| formula | symmetry | case | functional | result |
|---|---|---|---|---|
| Ti<sub>6</sub>CN | C2 | - | r²SCAN | weighted surface energy γ̄ (Wulff shape) 1.933 J/m^2; dominant facet family's share of the equilibrium crystal shape (ECS) area 51 %; ECS flatness 1.06; equilibrium crystal shape (ECS) elongation 1.01; sphericity of the equilibrium crystal shape 0.88; E<sub>form</sub> (5 nm NP) -0.499 eV per atom |
| Ca<sub>2</sub>Ge<sub>3</sub>O<sub>8</sub> | C2/m | face: (1 0 0) | GGA-PBEsol | weighted surface energy γ̄ (Wulff shape) 0.90 J/m^2; dominant facet family's share of the equilibrium crystal shape (ECS) area 41 %; ECS flatness 1.122; equilibrium crystal shape (ECS) elongation 1.19; sphericity of the equilibrium crystal shape 0.92; E<sub>form</sub> (5 nm NP) -2.182 eV per atom |
| ZrCaGe<sub>2</sub>O<sub>7</sub> | C2/c | - | r²SCAN | weighted surface energy γ̄ (Wulff shape) 1.17 J/m^2; dominant facet family's share of the equilibrium crystal shape (ECS) area 37 %; ECS flatness 1.26; equilibrium crystal shape (ECS) elongation 1.031; sphericity of the equilibrium crystal shape 0.93; E<sub>form</sub> (5 nm NP) -2.529 eV per atom |
| GaZr<sub>2</sub> | I4/mcm | - | r²SCAN | weighted surface energy γ̄ (Wulff shape) 1.817 J/m^2; ECS flatness 1.06; equilibrium crystal shape (ECS) elongation 1; sphericity of the equilibrium crystal shape 0.97; E<sub>form</sub> (5 nm NP) -0.243 eV per atom |
| Bi<sub>2</sub>Se<sub>3</sub> | R-3m | - | LDA | weighted surface energy γ̄ (Wulff shape) 0.27 J/m^2; dominant facet family's share of the equilibrium crystal shape (ECS) area 58 %; ECS flatness 3.44; equilibrium crystal shape (ECS) elongation 1; sphericity of the equilibrium crystal shape 0.712; E<sub>form</sub> (5 nm NP) -0.289 eV per atom |
| Sc<sub>5</sub>S<sub>7</sub> | P-1 | - | r²SCAN | weighted surface energy γ̄ (Wulff shape) 0.60 J/m^2; dominant facet family's share of the equilibrium crystal shape (ECS) area 29 %; ECS flatness 1.079; equilibrium crystal shape (ECS) elongation 1.08; sphericity of the equilibrium crystal shape 0.85; E<sub>form</sub> (5 nm NP) -2.091 eV per atom |
| CdMg<sub>2</sub>Ca<sub>6</sub> | P-62m | - | r2SCAN+rVV10 | weighted surface energy γ̄ (Wulff shape) 0.625 J/m^2; dominant facet family's share of the equilibrium crystal shape (ECS) area 40 %; ECS flatness 1; equilibrium crystal shape (ECS) elongation 1; sphericity of the equilibrium crystal shape 0.96; E<sub>form</sub> (5 nm NP) 0.073 eV per atom |
| BiAlCdTe | Pmn2<sub>1</sub> | - | r2SCAN+rVV10 | weighted surface energy γ̄ (Wulff shape) 0.43 J/m^2; ECS flatness 1.29 |
| hexagonal GeSb<sub>4</sub>Te<sub>7</sub> | - | - | r2SCAN+D4 | weighted surface energy γ̄ (Wulff shape) 0.24 J/m^2; dominant facet family's share of the equilibrium crystal shape (ECS) area 53 %; ECS flatness 2.49; equilibrium crystal shape (ECS) elongation 1; sphericity of the equilibrium crystal shape 0.80; E<sub>form</sub> (5 nm NP) -0.041 eV per atom |
| Ag<sub>3</sub>PdLi | I4mm | - | r2SCAN+rVV10 | weighted surface energy γ̄ (Wulff shape) 1.175 J/m^2; dominant facet family's share of the equilibrium crystal shape (ECS) area 31 %; ECS flatness 1.24; equilibrium crystal shape (ECS) elongation 1; sphericity of the equilibrium crystal shape 0.94; E<sub>form</sub> (5 nm NP) 0.025 eV per atom |
| Mg3Pd4Si | P4/mmm | - | r2SCAN+rVV10 | weighted surface energy γ̄ (Wulff shape) 1.31 J/m^2; ECS flatness 1; equilibrium crystal shape (ECS) elongation 1.01; sphericity of the equilibrium crystal shape 0.92; E<sub>form</sub> (5 nm NP) -0.465 eV per atom |
| CaTi4N6 | C2/m | - | r²SCAN | weighted surface energy γ̄ (Wulff shape) 1.17 J/m^2; dominant facet family's share of the equilibrium crystal shape (ECS) area 51 %; ECS flatness 1.183; equilibrium crystal shape (ECS) elongation 1.04; sphericity of the equilibrium crystal shape 0.87; E<sub>form</sub> (5 nm NP) -1.553 eV per atom |
| GaInTe | Cmcm | - | r2SCAN+rVV10 | weighted surface energy γ̄ (Wulff shape) 0.444 J/m^2; dominant facet family's share of the equilibrium crystal shape (ECS) area 29 %; ECS flatness 1; equilibrium crystal shape (ECS) elongation 1.03; sphericity of the equilibrium crystal shape 0.95; E<sub>form</sub> (5 nm NP) -0.100 eV per atom |
| AlScB<sub>3</sub> | R-3m | - | r²SCAN | weighted surface energy γ̄ (Wulff shape) 1.839 J/m^2; dominant facet family's share of the equilibrium crystal shape (ECS) area 29 %; ECS flatness 1.63; equilibrium crystal shape (ECS) elongation 1; sphericity of the equilibrium crystal shape 0.91; E<sub>form</sub> (5 nm NP) -0.399 eV per atom |
| ordered ZnSe<sub>0.75</sub>S<sub>0.25</sub> | I-42m | - | r2SCAN+rVV10 | weighted surface energy γ̄ (Wulff shape) 0.58 J/m^2; dominant facet family's share of the equilibrium crystal shape (ECS) area 67 %; ECS flatness 1.01; equilibrium crystal shape (ECS) elongation 1; sphericity of the equilibrium crystal shape 0.906; E<sub>form</sub> (5 nm NP) -0.754 eV per atom |
| Be3As2 | Ia-3 | - | r2SCAN+rVV10 | weighted surface energy γ̄ (Wulff shape) 0.59 J/m^2; dominant facet family's share of the equilibrium crystal shape (ECS) area 100 %; ECS flatness 1; equilibrium crystal shape (ECS) elongation 1; sphericity of the equilibrium crystal shape 0.85; E<sub>form</sub> (5 nm NP) -0.064 eV per atom |
| CaHf2Ir3 | P-3m1 | - | r²SCAN | weighted surface energy γ̄ (Wulff shape) 1.40 J/m^2; dominant facet family's share of the equilibrium crystal shape (ECS) area 27.2 %; ECS flatness 1.26; equilibrium crystal shape (ECS) elongation 1; sphericity of the equilibrium crystal shape 0.93; E<sub>form</sub> (5 nm NP) -0.573 eV per atom |
| Sc<sub>4</sub>SbTe<sub>3</sub> | R-3m | - | r2SCAN+rVV10 | weighted surface energy γ̄ (Wulff shape) 0.62 J/m^2; ECS flatness 1.011; equilibrium crystal shape (ECS) elongation 1; sphericity of the equilibrium crystal shape 0.82; E<sub>form</sub> (5 nm NP) -1.126 eV per atom |
| In<sub>2</sub>Rb<sub>3</sub>Sb<sub>3</sub> | Cmcm | - | r²SCAN | weighted surface energy γ̄ (Wulff shape) 0.19 J/m^2; dominant facet family's share of the equilibrium crystal shape (ECS) area 51 %; ECS flatness 2.254; equilibrium crystal shape (ECS) elongation 1.54; sphericity of the equilibrium crystal shape 0.78; E<sub>form</sub> (5 nm NP) -0.439 eV per atom |
| Ga<sub>3</sub>Ca<sub>2</sub>Ge | P3m1 | - | r2SCAN+rVV10 | weighted surface energy γ̄ (Wulff shape) 0.965 J/m^2; dominant facet family's share of the equilibrium crystal shape (ECS) area 45 %; ECS flatness 1.12; equilibrium crystal shape (ECS) elongation 1; sphericity of the equilibrium crystal shape 0.92; E<sub>form</sub> (5 nm NP) -0.427 eV per atom |
| Cd<sub>4</sub>CuSe<sub>5</sub> | I-4m2 | face: (1 1 10) | r2SCAN+rVV10 | weighted surface energy γ̄ (Wulff shape) 0.47 J/m^2; dominant facet family's share of the equilibrium crystal shape (ECS) area 62 %; ECS flatness 1; equilibrium crystal shape (ECS) elongation 1.02; sphericity of the equilibrium crystal shape 0.91; E<sub>form</sub> (5 nm NP) -0.472 eV per atom |
| Co<sub>7</sub>Sc<sub>3</sub>B<sub>2</sub> | P6<sub>3</sub>/mmc | - | r²SCAN | weighted surface energy γ̄ (Wulff shape) 2.29 J/m^2; dominant facet family's share of the equilibrium crystal shape (ECS) area 24 %; ECS flatness 1; equilibrium crystal shape (ECS) elongation 1.02; sphericity of the equilibrium crystal shape 0.97; E<sub>form</sub> (5 nm NP) -0.124 eV per atom |
| Ga<sub>3</sub>Ni<sub>2</sub>Sr<sub>3</sub> | C2/m | face: (0 0 1) | r²SCAN | weighted surface energy γ̄ (Wulff shape) 0.76 J/m^2; dominant facet family's share of the equilibrium crystal shape (ECS) area 26 %; ECS flatness 1.07; equilibrium crystal shape (ECS) elongation 1.4; sphericity of the equilibrium crystal shape 0.91; E<sub>form</sub> (5 nm NP) -0.233 eV per atom |
| 1T-ZrTe<sub>2</sub> | - | - | rVV10 | weighted surface energy γ̄ (Wulff shape) 0.41 J/m^2; dominant facet family's share of the equilibrium crystal shape (ECS) area 45 %; ECS flatness 2.43; equilibrium crystal shape (ECS) elongation 1; sphericity of the equilibrium crystal shape 0.82; E<sub>form</sub> (5 nm NP) -0.714 eV per atom |
| Hf<sub>2</sub>CAs | P6<sub>3</sub>/mmc | - | r²SCAN | weighted surface energy γ̄ (Wulff shape) 1.70 J/m^2; dominant facet family's share of the equilibrium crystal shape (ECS) area 46 %; ECS flatness 1; equilibrium crystal shape (ECS) elongation 1.32; sphericity of the equilibrium crystal shape 0.93; E<sub>form</sub> (5 nm NP) -0.886 eV per atom |
| layered perovskite RuSr<sub>2</sub>O<sub>4</sub> | I4/mmm | - | GGA-PBEsol | weighted surface energy γ̄ (Wulff shape) 0.979 J/m^2; dominant facet family's share of the equilibrium crystal shape (ECS) area 53 %; ECS flatness 1.32; equilibrium crystal shape (ECS) elongation 1; sphericity of the equilibrium crystal shape 0.88; E<sub>form</sub> (5 nm NP) -2.083 eV per atom |
| HfSc<sub>4</sub>N<sub>5</sub> | Immm | - | GGA-PBEsol | weighted surface energy γ̄ (Wulff shape) 1.457 J/m^2; ECS flatness 1; equilibrium crystal shape (ECS) elongation 1; sphericity of the equilibrium crystal shape 0.81; E<sub>form</sub> (5 nm NP) -1.948 eV per atom |
| NbScSi | Pnma | - | r²SCAN | weighted surface energy γ̄ (Wulff shape) 1.77 J/m^2; dominant facet family's share of the equilibrium crystal shape (ECS) area 26 %; ECS flatness 1.107; equilibrium crystal shape (ECS) elongation 1.01; sphericity of the equilibrium crystal shape 0.95; E<sub>form</sub> (5 nm NP) -0.382 eV per atom |
| Sc<sub>4</sub>C<sub>2</sub>As | R-3m | - | r²SCAN | weighted surface energy γ̄ (Wulff shape) 0.99 J/m^2; ECS flatness 1.35; equilibrium crystal shape (ECS) elongation 1; E<sub>form</sub> (5 nm NP) -0.666 eV per atom |
| Zr<sub>2</sub>ScSb | I-4 | - | r2SCAN+rVV10 | weighted surface energy γ̄ (Wulff shape) 1.538 J/m^2; dominant facet family's share of the equilibrium crystal shape (ECS) area 30 %; ECS flatness 1; equilibrium crystal shape (ECS) elongation 1.06; sphericity of the equilibrium crystal shape 0.96; E<sub>form</sub> (5 nm NP) -0.347 eV per atom |
| TiBaTeO<sub>6</sub> | P-31c | - | r²SCAN | weighted surface energy γ̄ (Wulff shape) 0.78 J/m^2; ECS flatness 1.14; equilibrium crystal shape (ECS) elongation 1; sphericity of the equilibrium crystal shape 0.92; E<sub>form</sub> (5 nm NP) -2.357 eV per atom |
| InV<sub>2</sub>C | P6<sub>3</sub>/mmc | - | GGA-PBEsol | weighted surface energy γ̄ (Wulff shape) 2.014 J/m^2; dominant facet family's share of the equilibrium crystal shape (ECS) area 40 %; ECS flatness 1; equilibrium crystal shape (ECS) elongation 1.02; sphericity of the equilibrium crystal shape 0.93; E<sub>form</sub> (5 nm NP) -0.222 eV per atom |